Simulation summary

Compound; Symmetry; System; Method; Remark; Result
non-crystalline Al2O3 layer over a non-crystalline InGaZnO4 underlayer; -; "Ga atom (bonded to 3 O at 1.80 to 1.94 Å and 1 N at 1.85 Å; bonded to the added N; 0.7 Å into the amorphous InGaZnO4 from the interface) at an O vacancy with 2 N in place of 2 O beside it (charge +2; 0.8 Å into the amorphous InGaZnO4 from the interface) in a stack"; PBEsol ΔSCF on HSE06 geometries; "atoms' shifts narrowly missed their lab check; one small model of the interface; includes a wider rearrangement of the stack"; "ΔEB(Ga 2p) referenced to the average line position inside the a-InGaZnO4 layer without the defect 0.00 eV; initial-state component of the Ga 2p binding-energy shift, referenced to the average peak position inside the pristine a-InGaZnO4 0.09 eV; final-state contribution to the Ga 2p core-level shift relative to the mean line inside defect-free amorphous InGaZnO4 -0.09 eV"
a-Ga-Zn-O (cation ratio Ga:Zn = 5:1); -; "Ga atom (neighbours O at 1.83, 1.85 and 1.86 Å; H at 1.56 Å; nearest metal Ga at 2.87 Å; 1.56 Å from the defect) at an O vacancy holding one H (charge +1; as H on metal; the missing O was bonded to 2 Ga and 1 Zn; nearest metals Ga at 1.6 Å, Zn at 2.3 Å, Ga at 2.8 Å, Ga at 2.8 Å and Ga at 3.2 Å)"; HSE06 ΔSCF on r2SCAN geometries; "not checked against measurements; a learned potential made the glass; without the cell's charged background, about 0.2 eV higher per unit of positive charge"; Ga 2p XPS binding energy shift vs. the mean over Ga atoms in the defect-free film -0.21 eV
a-In-Ga-O (cation ratio In:Ga = 1:2); -; "Ga atom (with a share of the trapped electrons; neighbours O at 1.90, 1.94 and 2.16 Å; nearest metal Ga at 2.62 Å; 3.17 Å from the defect) at interstitial H (charge -1; as a hydroxyl; nearest metals Ga at 2.5 Å, In at 2.6 Å, Ga at 2.8 Å, In at 2.9 Å and Ga at 2.9 Å)"; LAK ΔSCF on r2SCAN geometries; "not checked against measurements; a learned potential made the glass; metals trap two of the electrons, and in HSE06 such forms are almost never as stable as charge +1; includes a lasting rearrangement of the glass; without the cell's charged background, about 0.2 eV higher per unit of positive charge"; Ga 2p XPS binding energy shift vs. the mean over Ga atoms in the defect-free film -0.39 eV
amorphous InGaZnO_x (In/Ga/Zn molar ratio 2/3/1); -; metal atom (of those within 4 Å) whose 1s level changes most at an O vacancy (charge +2); HSE06 ΔSCF on r2SCAN geometries; "not checked against measurements; a learned potential made the glass; without the cell's charged background, about 0.2 eV higher per unit of positive charge; some sites include a lasting rearrangement of the glass"; "average Ga 2p binding energy shift for 18 sites occupied by Ga, with respect to the Ga average in the defect-free film 0.40 eV; lowest Ga 2p chemical shift from the mean gallium binding energy in the defect-free film (18 sites where the atom is gallium) -0.44 eV; shift in Ga 2p core-electron binding energy (ΔCEBE) from the Ga average of the film without defects, maximum of 18 gallium sites 1.19 eV; average In 3d binding energy shift for 14 sites occupied by In, with respect to the In average in the defect-free film 0.56 eV; lowest In 3d chemical shift from the mean indium binding energy in the defect-free film (14 sites where the atom is indium) -0.26 eV; shift in In 3d core-electron binding energy (ΔCEBE) from the In average of the film without defects, maximum of 14 indium sites 1.18 eV"
zinc-blende GaP; F-43m; antimony replacing gallium, charge +2, atom: Ga with 4 P at 2.35 to 2.41 Å, 3.9 Å from the defect; HSE06 ΔSCF on r2SCAN geometries; "such values missed their lab check, which had only other elements; one k-point can split like atoms by about 0.3 eV"; change in gallium 2p binding energy from its perfect-crystal value 0.66 eV
amorphous In-Ga-Zn oxide (In:Ga:Zn = 1:4:1); -; "Ga atom (neighbours O at 1.87, 1.88 and 1.90 Å; H at 1.59 Å; nearest metal In at 2.97 Å; 1.54 Å from the defect) at an O vacancy holding one H (charge -1; as H on metal; the missing O was bonded to 3 Ga; nearest metals Ga at 1.5 Å, Ga at 2.1 Å, Ga at 2.4 Å, Ga at 3.7 Å and Ga at 3.8 Å)"; HSE06 ΔSCF on r2SCAN geometries; "not checked against measurements; a learned potential made the glass; metals trap two of the electrons, and in HSE06 such forms are almost never as stable as charge +1; without the cell's charged background, about 0.2 eV higher per unit of positive charge"; Ga 2p XPS binding energy shift vs. the mean over Ga atoms in the defect-free film -0.26 eV
fully strained Al0.25Ga0.75N on (0001) GaN; -; "Ga atom (bonded to 3 N at 1.96 to 2.00 Å; 1.9 Å from the defect's centre; 3.5 Å into the Al0.25Ga0.75N from the interface at the N face (000-1) of GaN) at an N vacancy (charge 0; spin moment 1 μB; 4.1 Å into the Al0.25Ga0.75N from the interface at the N face (000-1) of GaN) in a stack"; r2SCAN ΔSCF on HSE06 geometries; "atoms' shifts narrowly missed their lab check; one small model of the interface; the alloy is an ordered stand-in; the mean of any spin-split line"; Ga 2p core-level shift relative to the same atom in the defect-free structure -0.31 eV
Al2O3 on GaSb(001) with Ga termination; -; "Ga atom (bonded to 1 H at 1.72 Å, 2 O at 1.95 to 2.03 Å and 2 Sb at 2.72 Å; 0.9 Å into the GaSb from the interface) in a stack"; HSE06 ΔSCF; "atoms' shifts narrowly missed their lab check; one small model of the interface"; Ga 2p core-level shift with respect to the mean binding energy in the GaSb interior 0.31 eV
Si3N4/GaN system (polar GaN orientations); -; "Ga atom (bonded to 3 N at 1.87 to 1.89 Å and 1 H at 1.95 Å; bonded to the added H; 3.3 Å into the GaN from the interface at the N face (000-1) of GaN) at interstitial H (charge +1; 5.2 Å into the GaN from the interface at the N face (000-1) of GaN) in a stack"; r2SCAN ΔSCF on HSE06 geometries; "atoms' shifts narrowly missed their lab check; one small model of the interface"; Ga 2p core-level shift relative to the same atom in the defect-free structure 1.24 eV
non-crystalline HfO2 layer over a non-crystalline InGaZnO4 underlayer; -; "Ga atom (bonded to 4 O at 1.79 to 1.92 Å; 2.7 Å from the defect's centre; 6.8 Å into the amorphous InGaZnO4 from the interface) at an O vacancy (charge +2; 6.3 Å into the amorphous InGaZnO4 from the interface) in a stack"; HSE06 ΔSCF; "atoms' shifts narrowly missed their lab check; one small model of the interface; includes a wider rearrangement of the stack; atoms move off their sites"; Ga 2p core-level shift relative to the same atom in the defect-free structure 0.35 eV
amorphous InGaZnO_x (In/Ga/Zn molar ratio 5/1/3); -; metal with a share of the trapped electrons at an O vacancy (charge 0); r2SCAN ΔSCF; "not checked against measurements; a learned potential made the glass"; "average Ga 2p binding energy shift for 5 sites occupied by Ga, with respect to the Ga average in the defect-free film -0.35 eV; lowest Ga 2p chemical shift from the mean gallium binding energy in the defect-free film (5 sites where the atom is gallium) -0.78 eV; shift in Ga 2p core-electron binding energy (ΔCEBE) from the Ga average of the film without defects, maximum of 5 gallium sites 0.00 eV; Ga 2p binding energy shift scatter (1σ, 5 sites where the selected atom is Ga) 0.35 eV"
amorphous InGaZnO_x (In/Ga/Zn molar ratio 3/2/1); -; "Ga atom (with a share of the trapped electrons; neighbours O at 1.88, 1.93 and 2.02 Å; nearest metal Zn at 2.65 Å; 1.6 Å from the defect) at an O vacancy (charge 0; the missing O was bonded to 1 In, 1 Ga and 1 Zn; nearest metals Zn at 1.6 Å, Ga at 1.6 Å, In at 2.2 Å, Ga at 3.2 Å and Ga at 3.7 Å)"; HSE06 ΔSCF on r2SCAN geometries; "not checked against measurements; a learned potential made the glass"; Ga 2p XPS binding energy shift vs. the mean over Ga atoms in the defect-free film -0.51 eV
a-Ga-Zn-O (cation ratio Ga:Zn = 1:1); -; "Ga atom (with a share of the trapped electrons; neighbours O at 1.85, 1.87 and 2.02 Å; nearest metal Ga at 2.55 Å; 1.7 Å from the defect) at an O vacancy (charge 0; the missing O was bonded to 2 Ga and 1 Zn; nearest metals Ga at 1.5 Å, Ga at 1.7 Å, Ga at 3.5 Å, Ga at 3.6 Å and Zn at 3.6 Å)"; HSE06 ΔSCF on r2SCAN geometries; "not checked against measurements; a learned potential made the glass; includes a lasting rearrangement of the glass"; Ga 2p XPS binding energy shift vs. the mean over Ga atoms in the defect-free film 0.12 eV
amorphous Al2O3 on β-Ga2O3(-201); -; "Ga atom (bonded to 5 O at 1.84 to 2.07 Å; 2.3 Å from the defect's centre; 6.9 Å into the β-Ga2O3 from the other interface) at an O vacancy (charge +2; 6.0 Å into the β-Ga2O3 from the interface) in a stack"; r2SCAN ΔSCF on HSE06 geometries; "atoms' shifts narrowly missed their lab check; one small model of the interface; the glass has partly ordered"; Ga 2p core-level shift relative to the same atom in the defect-free structure 0.88 eV
diamond-cubic Ge; Fd-3m; Ga on Ge's site next to P on Ge's site, at the measured lattice, charge 0, atom: Ga with 1 P at 2.41 Å and 3 Ge at 2.43 to 2.44 Å, part of the defect; r2SCAN ΔSCF; "such values missed their lab check, which had only other elements; one k-point can split like atoms by about 0.3 eV"; "Ga 2p core-level shift with respect to Ga_Ge in the -1 charge state 0.55 eV; Ga 2p BE shift due to initial-state effects, relative to the Ga-on-Ge defect at q = -1 0.48 eV; final-state component of the Ga 2p CLS (vs. Ga_Ge with q = -1) 0.07 eV"
β-Ga2O3; C2/m; chlorine–calcium defect pair (Cl_O–Ca_Ga), charge 0, on the Ga site with 6 O at 1.94 to 2.07 Å and the O site with 3 Ga at 1.84 to 1.94 Å, atom: Ga with 3 O at 1.80 to 1.82 Å and 1 Cl at 2.24 Å, 2.2 Å from the defect; HSE06 ΔSCF on r2SCAN geometries; such values missed their lab check, which had only other elements; "Ga 2p binding energy shift with respect to the corresponding site in the pristine bulk 0.72 eV; Ga 2p core-level binding energy shift relative to the average over Ga sites in the perfect crystal 0.76 eV"
zinc-blende GaAs; F-43m; osmium replacing gallium, charge +1, atom: Ga with 4 As at 2.44 to 2.50 Å, 4.0 Å from the defect; PBEsol ΔSCF on r2SCAN geometries; "such values missed their lab check, which had only other elements; one k-point can split like atoms by about 0.3 eV"; change in gallium 2p binding energy from its perfect-crystal value 0.12 eV
amorphous InGaZnO_x (In/Ga/Zn molar ratio 2/1/3); -; "Ga atom (with a share of the trapped electrons; neighbours O at 1.83, 1.94 and 1.98 Å; nearest metal In at 2.72 Å; 3.02 Å from the defect) at an O vacancy (charge 0; the missing O was bonded to 2 In, 1 Ga and 1 Zn; nearest metals In at 2.3 Å, In at 2.4 Å, Zn at 2.5 Å, Ga at 3.0 Å and Zn at 3.2 Å)"; LAK ΔSCF on r2SCAN geometries; "not checked against measurements; a learned potential made the glass"; Ga 2p XPS binding energy shift vs. the mean over Ga atoms in the defect-free film -0.40 eV
amorphous InGaZnO_x (In/Ga/Zn molar ratio 1/2/1); -; "Ga atom (with a share of the trapped electrons; neighbours O at 1.89, 1.93 and 1.96 Å; nearest metal Ga at 2.44 Å; 1.55 Å from the defect) at an O vacancy (charge 0; the missing O was bonded to 2 Ga and 1 Zn; nearest metals Ga at 1.6 Å, Ga at 1.9 Å, Zn at 2.6 Å, Ga at 3.0 Å and Ga at 3.1 Å)"; r2SCAN ΔSCF; "not checked against measurements; a learned potential made the glass"; Ga 2p XPS binding energy shift vs. the mean over Ga atoms in the defect-free film -0.06 eV
4H-SiC; -; gallium–fluorine defect pair (Ga_Si–F_C), 4H polytype, charge +2, on the Si site with 4 C at 1.89 to 1.90 Å and the C site with 4 Si at 1.89 Å, atom: Ga with 3 C at 1.93 to 1.94 Å and 1 F at 2.36 Å, part of the defect; r2SCAN ΔSCF; such values missed their lab check, which had only other elements; "Ga 2p core-level shift with respect to Ga_Si in the -1 charge state 2.17 eV; Ga 2p BE shift due to initial-state effects, relative to the Ga-on-Si defect at q = -1 2.07 eV; final-state component of the Ga 2p CLS (vs. Ga_Si with q = -1) 0.10 eV"
amorphous Al2O3 on amorphous InGa3Zn2O8; -; "Ga atom (bonded to 4 O at 1.85 to 1.93 Å; 2.3 Å from the defect's centre; 1.1 Å into the amorphous InGa3Zn2O8 from the interface) at an O vacancy with added 2 H (charge +4; 0.4 Å into the amorphous Al2O3 from the interface) in a stack"; PBEsol ΔSCF on HSE06 geometries; "atoms' shifts narrowly missed their lab check; one small model of the interface; includes a wider rearrangement of the stack; an unsure alignment; the passivant doesn't stay bonded at the defect"; "ΔEB(Ga 2p) referenced to the average line position inside the a-InGa3Zn2O8 layer without the defect 1.02 eV; initial-state component of the Ga 2p binding-energy shift, referenced to the average peak position inside the pristine a-InGa3Zn2O8 0.99 eV; final-state contribution to the Ga 2p core-level shift relative to the mean line inside defect-free amorphous InGa3Zn2O8 0.03 eV"
a-In-Ga-O (cation ratio In:Ga = 2:1); -; "Ga atom (neighbours O at 1.85, 1.90 and 1.98 Å; H at 1.57 Å; nearest metal Ga at 3.10 Å; 1.57 Å from the defect) at interstitial H (charge -1; as H on metal; nearest metals Ga at 1.6 Å, In at 2.5 Å, In at 2.8 Å, In at 3.0 Å and Ga at 3.2 Å)"; LAK ΔSCF on r2SCAN geometries; "not checked against measurements; a learned potential made the glass; usually not the lowest form at this charge; without the cell's charged background, about 0.2 eV higher per unit of positive charge"; Ga 2p XPS binding energy shift vs. the mean over Ga atoms in the defect-free film -0.30 eV
non-crystalline HfO2 layer over a non-crystalline InGaZn4O7 underlayer; -; "Ga atom (bonded to 3 O at 1.86 to 1.89 Å and 1 N at 1.93 Å; bonded to the added N; 0.4 Å into the amorphous InGaZn4O7 from the interface) at an O vacancy with added N (charge +1; 0.2 Å into the amorphous HfO2 from the interface) in a stack"; r2SCAN ΔSCF on HSE06 geometries; "atoms' shifts narrowly missed their lab check; one small model of the interface"; Ga 2p core-level shift relative to the same atom in the defect-free structure -0.03 eV
non-crystalline Al2O3 layer over a non-crystalline In3GaZn2O8 underlayer; -; "Ga atom (bonded to 4 O at 1.85 to 1.92 Å; 4.8 Å from the defect's centre; 1.2 Å into the amorphous In3GaZn2O8 from the interface) at an O vacancy with added H (charge +3; 1.2 Å into the amorphous In3GaZn2O8 from the interface) in a stack"; HSE06 ΔSCF; "atoms' shifts narrowly missed their lab check; one small model of the interface; includes a wider rearrangement of the stack; atoms move off their sites; the passivant doesn't stay bonded at the defect"; ΔEB(Ga 2p) referenced to the average line position inside the a-In3GaZn2O8 layer without the defect 0.68 eV